{"formula": "Al4GaP4As(010) surface", "sg": "Imm2", "case": "9.7-Å-thick slab", "xc": "PBEsol", "valence band maximum below the vacuum level [eV]": 5.3}
{"formula": "LiAuS2", "sg": "C2/m", "case": "(110) surface, 12.6 Å film", "xc": "PBEsol", "valence band maximum below the vacuum level [eV]": 5.4}
{"formula": "BiInTe2(11-20) surface", "sg": "R-3m", "case": "4.5-Å-thick slab", "xc": "LDA", "valence band maximum below the vacuum level [eV]": 4.7}
{"formula": "WCs2O2F4(010) surface", "sg": "C2/m", "case": "12.3-Å-thick slab", "xc": "MS0", "valence band maximum below the vacuum level [eV]": 5.9}